Relaxed structures from a DFT study of interstitial H in amorphous In-Al-Zn oxide (In:Al:Zn = 3:1:2)

They can include metastable forms and reference structures, such as a clean host or a free molecule. Learned potentials proposed many of the starting structures, and made any amorphous part.

A periodic cell (Al11HIn33O88Zn22, charge +1), relaxed in r2SCAN:
155
Lattice="12.4054 0 0 0 12.4054 0 0 0 12.4054" pbc="T T T"
Zn 0.833 6.14 0.025
O 2.587 7.234 0.095
O 8.361 9.465 0.054
O 6.916 12.379 0.056
O 5.214 9.73 0.189
O 1.805 4.527 0.287
In 3.913 5.699 0.403
In 7.735 1.872 0.535
O 8.226 4.061 0.592
In 10.332 4.518 0.669
O 11.73 9.335 0.674
O 3.723 0.264 0.797
Zn 0.823 2.845 0.928
In 6.682 8.336 0.904
In 9.881 10.311 1.114
Zn 10.55 1.114 1.222
In 5.46 11.529 1.252
O 11.391 2.858 1.452
O 12.056 6.516 1.487
In 3.241 8.907 1.459
In 3.943 2.323 1.601
O 7.659 6.481 1.629
O 4.779 7.449 1.735
O 6.096 2.389 1.836
O 0.869 11.474 1.87
O 4.25 4.387 2.07
In 6.669 4.529 2.106
O 1.956 1.981 2.233
O 8.969 1.838 2.331
O 9.948 8.382 2.447
O 10.258 11.873 2.447
In 12.24 8.399 2.621
O 9.981 5.266 2.705
Al 9.055 6.815 2.689
O 4.075 10.548 2.677
In 2.599 12.188 2.671
O 6.859 11.768 2.812
O 1.869 8.553 2.922
O 6.634 8.916 3.03
Zn 12.071 5.517 3.181
Zn 12.002 11.673 3.311
Zn 6.063 1.091 3.377
Al 5.463 7.625 3.384
O 4.154 1.048 3.511
In 9.952 3.343 3.701
Al 4.24 5.007 3.705
O 5.742 5.923 3.684
In 8.863 0.295 3.852
Zn 1.005 2.388 3.863
Al 6.964 10.405 3.938
O 7.673 3.821 3.958
O 12.111 3.801 4.013
H 7.519 2.85 4.114
O 2.667 5.598 4.145
O 11.704 9.877 4.154
O 8.61 7.222 4.341
O 0.342 0.647 4.423
O 12.357 7.023 4.354
O 8.623 10.652 4.441
Zn 2.205 7.452 4.474
O 2.235 11.23 4.646
O 4.385 8.153 4.691
In 9.808 9.011 4.656
O 7.231 1.3 4.833
O 10.041 1.65 4.986
O 4.682 3.845 4.962
In 4.016 10.241 4.964
Zn 4.052 2.016 5.152
O 5.981 10.649 5.361
O 2.154 2.429 5.512
Zn 0.645 10.126 5.523
Zn 6.512 4.221 5.591
O 10.023 4.387 5.768
Zn 11.503 0.811 5.948
Zn 11.986 4.039 5.942
In 2.66 4.596 6.005
In 8.944 6.136 6.031
In 1.838 0.254 6.144
O 1.562 8.503 6.169
Zn 5.298 7.202 6.323
O 6.817 5.951 6.425
O 10.316 7.928 6.379
In 12.269 7.168 6.473
O 12.393 11.578 6.72
O 0.786 5.276 6.78
O 3.778 6.166 6.804
In 6.97 1.161 6.894
O 4.879 1.604 6.853
O 11.906 2.444 7.077
O 7.557 3.279 7.126
O 3.36 10.945 7.095
In 9.683 2.743 7.181
O 8.415 9.808 7.286
Zn 6.518 10.252 7.25
O 8.998 0.725 7.367
O 5.142 8.778 7.568
O 3.011 3.652 7.846
In 2.85 8.955 7.864
Zn 1.292 2.627 8.03
O 8.895 6.256 8.139
Zn 9.187 8.254 8.089
O 1.791 0.756 8.151
Al 4.369 2.615 8.198
In 9.403 11.322 8.283
O 6.296 12.026 8.253
Zn 4.231 12.169 8.383
In 7.104 5.171 8.465
O 11.673 6.806 8.556
In 3.882 5.615 8.802
O 5.432 3.884 8.86
Zn 0.81 5.683 8.862
In 0.396 11.662 8.916
O 2.293 7.005 8.992
O 10.047 3.515 9.118
O 5.704 6.607 9.148
O 1.244 9.539 9.137
O 11.076 10.432 9.115
Al 5.614 8.335 9.264
O 4.119 1.497 9.487
Zn 11.686 8.613 9.474
O 1.118 3.938 9.632
O 11.327 0.797 9.72
O 6.936 9.358 9.769
In 10.088 5.8 9.9
O 9.607 8.122 10.026
O 4.08 8.841 10.04
O 8.719 11.927 10.162
In 11.793 2.76 10.288
Zn 8.634 3.013 10.361
O 7.994 4.902 10.417
In 6.655 12.308 10.381
O 4.552 11.621 10.52
O 3.571 4.886 10.743
In 1.991 8.223 10.708
O 6.942 2.116 10.809
O 1.385 11.907 10.77
Al 10.12 0.274 10.898
In 5.409 3.531 10.949
Al 8.131 8.657 10.859
O 0.051 7.467 11.084
In 2.998 0.752 11.158
Al 2.229 3.697 11.158
O 11.346 4.57 11.244
Al 4.141 10.105 11.246
O 1.206 2.2 11.475
O 7.121 7.342 11.525
O 9.602 1.788 11.718
O 3.726 2.681 11.913
Al 7.728 5.724 12.069
O 9.567 6.31 12.112
O 2.55 9.891 12.089
In 0.51 10.974 12.339
O 10.874 11.861 12.273
O 5.925 5.027 12.403
Zn 10.965 7.617 12.373

A periodic cell (Al11HIn33O88Zn22, charge +1), relaxed in HSE06:
155
Lattice="12.4054 0 0 0 12.4054 0 0 0 12.4054" pbc="T T T"
Zn 0.873 6.172 0.06
O 2.622 7.233 0.081
O 8.373 9.45 0.062
O 6.901 12.393 0.057
O 5.229 9.732 0.195
O 1.81 4.531 0.267
In 3.918 5.687 0.394
In 7.718 1.869 0.544
O 8.216 4.055 0.588
In 10.315 4.495 0.656
O 11.739 9.35 0.69
O 3.733 0.274 0.804
Zn 0.837 2.84 0.909
In 6.687 8.331 0.911
In 9.892 10.311 1.098
Zn 10.534 1.121 1.216
In 5.457 11.527 1.244
O 11.398 2.858 1.408
O 12.068 6.53 1.496
In 3.252 8.906 1.458
In 3.943 2.329 1.601
O 7.654 6.469 1.637
O 4.782 7.457 1.732
O 6.09 2.4 1.839
O 0.885 11.512 1.863
O 4.242 4.393 2.067
In 6.662 4.532 2.101
O 1.963 1.993 2.234
O 8.962 1.838 2.333
O 9.956 8.364 2.442
O 10.248 11.867 2.435
In 12.242 8.397 2.624
O 9.98 5.244 2.691
Al 9.062 6.799 2.678
O 4.069 10.55 2.67
In 2.617 12.192 2.67
O 6.843 11.758 2.805
O 1.868 8.542 2.898
O 6.636 8.906 3.028
Zn 12.044 5.516 3.189
Zn 12.003 11.668 3.297
Zn 6.058 1.083 3.377
Al 5.456 7.626 3.379
O 4.151 1.06 3.514
In 9.931 3.338 3.716
Al 4.236 5.008 3.704
O 5.733 5.926 3.676
In 8.857 0.287 3.842
Zn 0.996 2.38 3.863
O 7.659 3.813 3.949
Al 6.961 10.399 3.93
O 12.084 3.788 4.006
H 7.506 2.849 4.096
O 11.705 9.868 4.146
O 2.671 5.595 4.159
O 8.634 7.2 4.333
O 0.329 0.64 4.434
O 12.362 7.023 4.355
O 8.623 10.637 4.423
Zn 2.19 7.452 4.462
In 9.808 8.997 4.628
O 4.385 8.161 4.689
O 2.254 11.246 4.652
O 7.229 1.277 4.833
O 10.024 1.639 4.969
O 4.678 3.853 4.96
In 4.021 10.244 4.965
Zn 4.046 2.029 5.162
O 5.981 10.633 5.354
O 2.145 2.428 5.52
Zn 0.639 10.129 5.528
Zn 6.511 4.222 5.593
O 10.002 4.383 5.773
Zn 11.973 4.034 5.938
Zn 11.482 0.816 5.953
In 2.663 4.604 6.012
In 8.944 6.138 6.034
In 1.805 0.257 6.13
O 1.549 8.501 6.181
Zn 5.292 7.2 6.328
O 6.827 5.95 6.429
O 10.312 7.927 6.359
In 12.263 7.171 6.47
O 12.389 11.576 6.724
O 0.78 5.28 6.763
O 3.79 6.146 6.817
In 6.979 1.167 6.89
O 4.89 1.611 6.86
O 11.888 2.447 7.077
O 7.553 3.274 7.128
O 3.375 10.921 7.094
In 9.672 2.749 7.192
O 8.421 9.827 7.318
Zn 6.521 10.252 7.253
O 9.003 0.732 7.371
O 5.147 8.77 7.578
O 3.019 3.653 7.843
In 2.845 8.964 7.868
Zn 1.301 2.623 8.014
O 1.772 0.744 8.129
O 8.894 6.252 8.136
Zn 9.195 8.257 8.091
Al 4.372 2.618 8.203
In 9.402 11.335 8.298
O 6.306 12.043 8.259
Zn 4.242 12.174 8.365
In 7.103 5.177 8.467
O 11.675 6.822 8.549
In 3.888 5.616 8.808
Zn 0.816 5.699 8.85
O 5.437 3.881 8.871
In 0.397 11.669 8.928
O 2.311 7.013 8.996
O 10.032 3.501 9.116
O 1.257 9.546 9.147
O 11.081 10.45 9.113
O 5.702 6.602 9.152
Al 5.615 8.329 9.269
O 4.095 1.49 9.478
Zn 11.701 8.622 9.488
O 1.11 3.943 9.62
O 11.334 0.816 9.746
O 6.944 9.329 9.78
In 10.071 5.808 9.902
O 9.611 8.108 10.034
O 4.089 8.85 10.046
O 8.716 11.949 10.161
In 11.796 2.777 10.273
Zn 8.633 3.018 10.383
O 8.001 4.914 10.414
In 6.657 12.33 10.387
O 4.566 11.63 10.54
O 3.575 4.876 10.735
In 2.01 8.232 10.707
O 6.93 2.123 10.82
O 1.391 11.905 10.783
Al 10.12 0.281 10.905
Al 8.134 8.636 10.871
In 5.404 3.531 10.952
Al 2.23 3.698 11.145
O 0.077 7.486 11.097
In 3.003 0.752 11.162
O 11.299 4.561 11.221
Al 4.156 10.109 11.253
O 1.217 2.206 11.453
O 7.123 7.333 11.545
O 9.575 1.771 11.739
O 3.733 2.679 11.913
Al 7.733 5.718 12.077
O 9.568 6.303 12.132
O 2.565 9.886 12.096
O 10.877 11.851 12.264
O 5.919 5.019 12.401
Zn 10.986 7.601 12.389
In 0.515 10.984 12.352

A periodic cell (Al11HIn33O88Zn22, charge -1), relaxed in r2SCAN:
155
Lattice="12.4054 0 0 0 12.4054 0 0 0 12.4054" pbc="T T T"
O 5.968 5.052 0.02
Zn 0.844 6.141 0.012
O 8.414 9.451 0.012
O 6.912 0.002 0.061
O 2.587 7.235 0.087
O 5.279 9.761 0.165
O 1.818 4.529 0.285
In 3.951 5.732 0.419
In 7.748 1.906 0.531
O 8.29 4.108 0.58
In 10.398 4.608 0.717
O 11.761 9.332 0.699
O 3.756 0.307 0.791
In 6.72 8.359 0.898
Zn 0.861 2.852 0.951
In 9.903 10.298 1.131
Zn 10.564 1.117 1.235
In 5.476 11.55 1.275
O 11.413 2.856 1.35
O 12.017 6.459 1.449
In 3.243 8.934 1.445
In 3.976 2.379 1.618
O 7.699 6.548 1.667
O 4.79 7.487 1.692
O 6.15 2.495 1.827
O 0.907 11.532 1.867
O 4.239 4.43 2.074
In 6.785 4.593 2.202
O 8.952 1.819 2.315
O 1.976 2.015 2.28
O 10.3 11.865 2.439
O 9.963 8.403 2.474
In 12.247 8.392 2.635
O 4.102 10.546 2.633
In 2.66 12.24 2.659
O 9.991 5.314 2.76
Al 9.066 6.865 2.767
O 6.861 11.81 2.837
O 1.884 8.551 2.889
O 6.612 8.945 3.023
Zn 12.012 5.481 3.218
Zn 12.061 11.628 3.35
O 4.258 1.126 3.435
Zn 6.179 1.267 3.384
Al 5.414 7.675 3.361
Al 4.257 5.006 3.725
O 5.697 5.997 3.689
In 8.844 0.246 3.824
In 9.766 3.287 3.78
Zn 0.947 2.37 3.897
Al 6.94 10.425 3.946
O 12.008 3.748 4.027
O 7.807 4.18 4.02
O 2.686 5.595 4.171
O 11.726 9.877 4.163
O 0.059 7.011 4.273
O 8.653 7.315 4.445
O 8.605 10.632 4.428
O 0.348 0.611 4.479
Zn 2.132 7.452 4.48
O 2.446 11.439 4.598
O 4.357 8.169 4.695
In 9.829 9.051 4.763
O 7.249 1.258 4.903
O 10.066 1.494 4.913
O 4.698 3.794 4.93
In 4.002 10.23 5.014
Zn 4.01 1.968 5.134
O 5.978 10.642 5.384
O 2.135 2.429 5.522
Zn 6.591 3.838 5.525
In 8.754 5.765 5.816
H 10.595 6.234 5.798
O 9.91 4.026 5.855
Zn 11.457 0.761 5.962
Zn 11.882 3.96 5.977
In 2.631 4.563 6
Zn 0.091 9.86 5.989
In 1.774 0.162 6.144
O 1.465 8.425 6.199
Zn 5.285 7.084 6.27
O 6.7 5.715 6.388
In 12.116 7.013 6.419
O 10.839 8.739 6.6
O 4.856 1.556 6.844
O 0.75 5.164 6.797
O 3.697 6.185 6.818
O 12.319 11.581 6.83
In 6.951 1.016 6.908
O 11.912 2.354 7.125
O 3.337 10.831 7.122
O 7.532 3.114 7.227
In 9.668 2.556 7.324
O 8.375 9.714 7.265
Zn 6.487 10.171 7.263
O 9.009 0.557 7.366
O 5.15 8.678 7.54
O 3.03 3.625 7.847
In 2.803 8.832 7.813
Zn 9.28 8.143 7.923
Zn 1.31 2.585 8.01
O 8.9 6.214 7.962
O 1.836 0.699 8.14
Al 4.387 2.582 8.194
In 9.409 11.161 8.312
O 6.251 11.95 8.274
In 7.106 5.128 8.422
Zn 4.164 12.126 8.382
O 11.637 6.748 8.589
Zn 0.8 5.648 8.846
In 3.881 5.581 8.796
O 5.424 3.864 8.874
O 2.281 6.964 9.024
In 0.4 11.673 8.981
O 1.233 9.519 9.119
O 10.062 3.49 9.165
O 5.713 6.56 9.153
Al 5.611 8.289 9.247
O 11.082 10.466 9.311
Zn 11.686 8.598 9.446
O 4.126 1.469 9.487
O 1.15 3.912 9.643
O 11.35 0.826 9.757
O 6.906 9.343 9.765
In 10.072 5.8 9.851
O 9.566 8.091 9.919
O 4.094 8.805 10.045
O 8.706 11.913 10.145
In 11.822 2.773 10.355
Zn 8.652 3.028 10.413
O 8.008 4.923 10.382
In 6.646 12.31 10.387
O 4.552 11.61 10.519
In 1.995 8.236 10.703
O 6.946 2.135 10.817
O 3.596 4.902 10.76
Al 8.135 8.637 10.814
O 1.411 11.909 10.801
Al 10.122 0.242 10.888
In 5.439 3.577 10.968
O 0.058 7.501 11.089
In 3.03 0.755 11.179
Al 2.265 3.699 11.17
O 11.356 4.603 11.244
Al 4.185 10.082 11.234
O 1.259 2.191 11.495
O 7.128 7.342 11.522
O 9.585 1.745 11.718
O 3.767 2.699 11.918
Al 7.757 5.732 12.061
O 9.572 6.343 12.074
O 2.585 9.898 12.071
O 10.883 11.839 12.264
Zn 10.979 7.623 12.373
In 0.515 10.982 12.362

A periodic cell (Al11HIn33O88Zn22, charge -1), relaxed in HSE06:
155
Lattice="12.4054 0 0 0 12.4054 0 0 0 12.4054" pbc="T T T"
O 5.962 5.047 0.014
O 8.418 9.44 0.023
O 6.891 0.01 0.054
Zn 0.879 6.163 0.052
O 2.618 7.232 0.08
O 5.294 9.759 0.168
O 1.82 4.528 0.271
In 3.959 5.726 0.413
In 7.728 1.894 0.535
O 8.281 4.097 0.56
In 10.379 4.578 0.7
O 11.771 9.344 0.712
O 3.762 0.316 0.789
Zn 0.871 2.844 0.935
In 6.723 8.352 0.907
In 9.914 10.294 1.109
Zn 10.542 1.123 1.23
O 11.418 2.851 1.315
In 5.47 11.547 1.265
In 3.253 8.936 1.449
O 12.029 6.474 1.46
In 3.974 2.386 1.615
O 7.692 6.532 1.672
O 4.791 7.495 1.693
O 6.143 2.503 1.814
O 0.932 11.553 1.868
O 4.231 4.437 2.07
In 6.778 4.588 2.189
O 8.934 1.804 2.309
O 1.98 2.023 2.28
O 10.293 11.851 2.421
O 9.966 8.379 2.465
In 12.254 8.386 2.633
O 4.097 10.549 2.618
O 9.986 5.281 2.733
In 2.684 12.252 2.658
Al 9.073 6.835 2.754
O 6.848 11.795 2.822
O 1.883 8.541 2.871
O 6.618 8.931 3.024
Zn 11.987 5.478 3.227
Zn 12.063 11.63 3.332
O 4.266 1.16 3.423
Zn 6.188 1.27 3.378
Al 5.406 7.678 3.361
Al 4.249 5.013 3.722
O 5.687 6.001 3.687
In 8.841 0.223 3.809
In 9.732 3.271 3.788
Zn 0.941 2.363 3.901
Al 6.937 10.418 3.936
O 11.984 3.736 4.023
O 7.778 4.142 3.984
O 11.729 9.873 4.145
O 2.685 5.599 4.182
O 0.046 7.015 4.273
O 8.697 7.274 4.44
O 8.605 10.608 4.407
O 0.349 0.597 4.491
Zn 2.118 7.455 4.473
O 2.532 11.511 4.615
O 4.356 8.184 4.694
In 9.837 9.033 4.701
O 7.249 1.182 4.901
O 10.064 1.473 4.869
O 4.687 3.808 4.931
In 4.018 10.235 5.035
Zn 4 1.981 5.136
O 5.989 10.617 5.382
O 2.124 2.441 5.533
Zn 6.581 3.897 5.517
O 9.87 4.011 5.847
H 10.645 6.154 5.812
In 8.785 5.785 5.858
Zn 11.442 0.779 5.961
Zn 11.86 3.967 5.967
In 2.636 4.567 6.003
Zn 0.044 9.852 5.997
In 1.746 0.157 6.142
O 1.448 8.426 6.216
Zn 5.279 7.093 6.279
O 6.729 5.739 6.395
In 12.121 7.011 6.422
O 10.809 8.704 6.549
O 4.861 1.566 6.847
O 0.752 5.163 6.789
O 3.715 6.159 6.827
O 12.312 11.578 6.831
In 6.954 1.041 6.904
O 11.884 2.367 7.123
O 3.346 10.805 7.132
O 7.519 3.128 7.22
In 9.652 2.58 7.346
O 8.385 9.749 7.313
Zn 6.498 10.174 7.271
O 9.011 0.59 7.379
O 5.157 8.678 7.551
O 3.034 3.628 7.849
In 2.782 8.842 7.825
Zn 9.295 8.17 7.94
Zn 1.311 2.589 7.981
O 8.897 6.228 7.977
O 1.803 0.694 8.123
Al 4.384 2.582 8.199
In 9.406 11.202 8.326
O 6.265 11.976 8.278
In 7.1 5.135 8.427
Zn 4.183 12.12 8.379
O 11.635 6.758 8.594
In 3.882 5.579 8.801
Zn 0.805 5.659 8.837
O 5.424 3.859 8.887
O 2.296 6.974 9.023
In 0.394 11.683 8.992
O 1.237 9.521 9.142
O 10.049 3.485 9.173
O 5.707 6.556 9.153
Al 5.609 8.285 9.251
O 11.084 10.477 9.279
O 4.099 1.458 9.476
Zn 11.702 8.605 9.473
O 1.142 3.917 9.636
O 11.354 0.842 9.78
O 6.907 9.319 9.78
In 10.065 5.811 9.856
O 9.573 8.088 9.939
O 4.098 8.81 10.051
O 8.706 11.934 10.151
In 11.829 2.787 10.342
Zn 8.653 3.044 10.447
O 8.012 4.939 10.375
In 6.648 12.329 10.389
O 4.563 11.612 10.528
In 2.015 8.237 10.709
O 6.935 2.143 10.825
O 3.596 4.898 10.756
Al 8.135 8.622 10.829
O 1.412 11.905 10.812
Al 10.123 0.252 10.898
In 5.433 3.576 10.972
O 0.082 7.512 11.105
In 3.031 0.754 11.181
Al 2.265 3.699 11.16
O 11.319 4.592 11.228
Al 4.199 10.082 11.241
O 1.268 2.193 11.476
O 7.129 7.335 11.542
O 9.563 1.731 11.74
O 3.77 2.698 11.915
Al 7.762 5.728 12.064
O 9.574 6.334 12.087
O 2.601 9.889 12.078
O 10.89 11.826 12.252
Zn 10.998 7.602 12.391
In 0.523 10.992 12.378

A periodic cell (Al11HIn33O88Zn22, charge +1), relaxed in r2SCAN:
155
Lattice="12.4054 0 0 0 12.4054 0 0 0 12.4054" pbc="T T T"
O 2.58 7.243 0.074
O 7.081 12.329 0.145
O 5.336 9.767 0.185
O 1.947 4.554 0.334
In 7.8 1.932 0.449
In 3.954 5.755 0.395
O 8.316 4.133 0.541
In 10.417 4.661 0.664
O 11.813 9.333 0.714
O 3.871 0.375 0.833
O 11.528 2.808 0.811
In 6.709 8.336 0.938
In 9.944 10.261 0.932
Zn 10.696 1.077 1
Zn 1.015 2.885 1.002
In 5.539 11.561 1.306
O 12.058 6.46 1.455
In 3.183 8.943 1.475
In 4.107 2.443 1.695
O 7.621 6.57 1.769
O 4.763 7.53 1.798
O 0.978 11.646 1.833
O 6.275 2.468 1.89
O 4.472 4.576 2.149
In 6.764 4.591 2.063
O 9.132 1.843 2.155
O 10.46 11.797 2.227
O 2.074 2.062 2.341
O 9.915 8.396 2.462
O 4.104 10.604 2.633
In 2.752 12.296 2.649
O 9.974 5.29 2.674
In 12.171 8.331 2.672
Al 9.055 6.845 2.781
O 1.783 8.549 2.894
O 6.882 11.954 2.982
O 6.595 9.058 3.099
Zn 12.021 5.459 3.179
Zn 12.156 11.548 3.308
In 8.937 0.092 3.359
O 4.36 1.184 3.489
Al 5.281 7.921 3.47
Zn 6.265 1.363 3.583
In 9.669 3.374 3.676
Zn 0.84 2.281 3.808
O 11.875 3.655 3.845
Al 4.191 5.201 3.776
O 7.742 4.318 3.936
O 2.553 5.705 4.135
Al 6.957 10.499 4.052
O 5.486 6.336 4.164
O 11.731 9.872 4.178
O 12.017 6.946 4.366
O 8.67 10.675 4.39
O 12.298 0.675 4.481
O 8.772 7.212 4.51
Zn 2.288 7.625 4.527
O 4.126 8.5 4.674
In 9.841 9.025 4.741
O 2.419 11.753 4.673
O 9.601 1.484 4.782
O 4.481 3.857 4.883
H 8.677 1.663 5.164
O 7.129 1.885 5.223
Zn 3.911 1.961 5.185
In 3.97 10.512 5.166
Zn 6.382 3.746 5.289
O 2.01 2.461 5.416
O 5.998 10.811 5.458
Zn 11.911 3.837 5.815
O 9.908 4.025 5.848
In 8.584 5.63 5.768
Zn 10.985 0.573 6.013
In 2.55 4.585 5.957
Zn 0.065 9.844 6.02
In 1.379 0.433 6.078
Zn 5.297 6.915 6.186
O 1.433 8.42 6.19
O 6.623 5.319 6.447
In 12.192 6.999 6.457
O 10.806 8.586 6.572
O 0.638 5.098 6.745
O 3.613 6.238 6.785
O 12.172 11.546 6.831
O 4.854 1.586 6.871
O 11.923 2.257 6.982
O 9.292 0.552 7.206
In 7.019 1.162 7.176
O 8.394 9.709 7.175
O 3.444 10.74 7.237
Zn 6.487 10.167 7.296
O 5.271 8.547 7.449
In 9.95 2.648 7.628
O 2.946 3.635 7.799
O 8.899 6.181 7.811
In 2.843 8.759 7.789
Zn 9.232 8.108 7.87
O 1.776 0.708 8.077
O 7.913 2.88 8.123
Zn 1.228 2.577 8.192
Al 4.282 2.578 8.193
In 9.456 11.117 8.228
O 6.309 11.98 8.317
Zn 4.158 12.144 8.402
In 7.127 5.071 8.471
O 11.672 6.74 8.557
O 5.383 3.821 8.83
In 3.874 5.56 8.752
Zn 0.784 5.599 8.915
O 2.27 6.93 9.028
In 0.433 11.675 8.978
O 1.252 9.51 9.074
O 5.72 6.5 9.153
Al 5.636 8.236 9.189
O 11.092 10.491 9.329
O 10.34 3.686 9.38
Zn 11.726 8.625 9.426
O 4.011 1.473 9.492
O 11.423 0.962 9.699
O 1.161 3.881 9.717
O 6.928 9.305 9.7
In 10.141 5.839 9.861
O 9.538 8.028 9.855
O 4.136 8.808 10.002
O 8.738 11.96 10.009
Zn 8.566 2.957 10.173
O 8.062 4.912 10.354
In 6.703 12.251 10.456
O 4.624 11.623 10.574
Al 10.175 0.262 10.736
In 11.847 2.826 10.727
O 3.628 4.893 10.729
In 2.025 8.252 10.688
Al 8.119 8.583 10.781
O 1.458 11.91 10.793
O 6.885 2.079 10.874
In 5.435 3.567 10.927
O 0.058 7.6 11.053
Al 2.349 3.689 11.205
Al 4.254 10.061 11.233
In 3.081 0.747 11.252
O 11.63 4.888 11.359
O 7.096 7.329 11.531
O 9.574 1.756 11.551
O 1.386 2.177 11.557
O 3.848 2.733 12.003
Al 7.76 5.717 11.976
O 9.549 6.383 12.072
O 2.643 9.905 12.07
O 10.935 11.84 12.109
Zn 0.796 6.064 12.32
O 5.982 5.054 12.372
Zn 11.029 7.607 12.365
O 8.394 9.423 12.361
In 0.578 10.967 12.353

A periodic cell (Al11HIn33O88Zn22, charge +1), relaxed in HSE06:
155
Lattice="12.4054 0 0 0 12.4054 0 0 0 12.4054" pbc="T T T"
O 2.603 7.234 0.068
O 7.061 12.34 0.145
O 5.363 9.767 0.172
O 1.95 4.551 0.324
In 3.953 5.742 0.394
In 7.78 1.927 0.457
O 8.305 4.126 0.529
In 10.401 4.645 0.643
O 11.813 9.344 0.712
O 3.872 0.386 0.83
O 11.527 2.815 0.791
In 6.71 8.327 0.942
In 9.956 10.269 0.901
Zn 10.664 1.097 0.989
Zn 1.019 2.873 0.982
In 5.53 11.557 1.29
O 12.055 6.46 1.452
In 3.189 8.942 1.473
In 4.1 2.45 1.695
O 7.616 6.56 1.772
O 4.763 7.541 1.798
O 1 11.643 1.843
O 6.263 2.478 1.879
In 6.765 4.585 2.049
O 9.113 1.835 2.163
O 4.475 4.588 2.153
O 10.441 11.791 2.213
O 2.068 2.064 2.337
O 9.928 8.363 2.459
O 4.102 10.609 2.59
O 9.971 5.261 2.652
In 12.174 8.32 2.661
In 2.772 12.296 2.655
Al 9.059 6.817 2.77
O 1.778 8.533 2.865
O 6.883 11.951 2.976
O 6.59 9.055 3.095
Zn 11.996 5.453 3.179
Zn 12.145 11.55 3.292
In 8.932 0.074 3.354
O 4.356 1.21 3.479
Al 5.266 7.937 3.469
Zn 6.261 1.359 3.574
In 9.652 3.363 3.681
Zn 0.844 2.279 3.819
O 11.857 3.643 3.846
Al 4.195 5.213 3.782
O 7.736 4.31 3.915
Al 6.953 10.495 4.041
O 2.563 5.708 4.151
O 5.471 6.362 4.182
O 11.729 9.863 4.155
O 12.038 6.943 4.359
O 8.668 10.648 4.37
O 12.317 0.659 4.489
O 8.792 7.183 4.499
Zn 2.279 7.635 4.517
O 4.103 8.531 4.652
In 9.847 9.002 4.689
O 2.494 11.792 4.697
O 9.589 1.461 4.771
O 4.482 3.865 4.879
H 8.678 1.637 5.162
O 7.123 1.875 5.224
Zn 3.907 1.972 5.189
In 3.985 10.507 5.218
Zn 6.385 3.746 5.279
O 2.004 2.462 5.433
O 6.007 10.8 5.454
Zn 11.898 3.842 5.814
O 9.886 4.025 5.841
In 8.582 5.634 5.777
Zn 10.998 0.592 6.029
In 2.557 4.59 5.963
Zn 0.023 9.837 6.014
In 1.384 0.418 6.077
Zn 5.298 6.904 6.2
O 1.424 8.424 6.205
O 6.639 5.306 6.45
In 12.196 7.002 6.446
O 10.793 8.564 6.525
O 0.637 5.108 6.726
O 3.623 6.214 6.801
O 12.186 11.545 6.831
O 4.86 1.602 6.881
O 11.891 2.274 6.987
O 9.298 0.577 7.222
In 7.013 1.186 7.18
O 8.42 9.738 7.217
Zn 6.517 10.159 7.296
O 3.459 10.72 7.268
O 5.297 8.543 7.44
In 9.929 2.669 7.626
O 2.948 3.636 7.801
O 8.884 6.188 7.809
In 2.808 8.772 7.816
Zn 9.246 8.117 7.876
O 1.74 0.708 8.07
O 7.904 2.885 8.127
Zn 1.227 2.584 8.173
Al 4.275 2.577 8.205
In 9.457 11.153 8.247
O 6.33 12.002 8.326
Zn 4.197 12.125 8.432
In 7.119 5.073 8.474
O 11.664 6.745 8.547
O 5.377 3.817 8.849
In 3.874 5.561 8.76
Zn 0.785 5.618 8.91
O 2.282 6.943 9.032
In 0.428 11.69 8.995
O 5.714 6.497 9.144
O 1.251 9.514 9.106
Al 5.638 8.232 9.177
O 11.098 10.505 9.311
O 10.327 3.684 9.381
Zn 11.736 8.63 9.444
O 3.991 1.463 9.492
O 11.428 0.978 9.733
O 1.156 3.892 9.711
O 6.935 9.277 9.704
In 10.133 5.839 9.855
O 9.546 8.018 9.867
O 4.14 8.814 9.989
O 8.742 11.973 10.026
Zn 8.558 2.964 10.186
O 8.061 4.922 10.345
In 6.712 12.271 10.464
O 4.639 11.621 10.578
In 11.858 2.847 10.713
O 3.625 4.89 10.726
In 2.037 8.251 10.701
Al 10.176 0.275 10.751
Al 8.121 8.564 10.789
O 1.46 11.906 10.812
O 6.875 2.086 10.884
In 5.428 3.567 10.934
O 0.076 7.597 11.062
Al 2.35 3.691 11.196
Al 4.273 10.054 11.23
In 3.079 0.749 11.256
O 11.611 4.888 11.348
O 1.392 2.182 11.537
O 7.096 7.322 11.546
O 9.549 1.746 11.577
O 3.848 2.738 12.006
Al 7.759 5.712 11.973
O 9.544 6.37 12.073
O 2.663 9.892 12.068
O 10.943 11.84 12.109
Zn 0.805 6.065 12.332
O 5.972 5.05 12.366
Zn 11.035 7.589 12.37
O 8.409 9.406 12.367
In 0.586 10.977 12.372
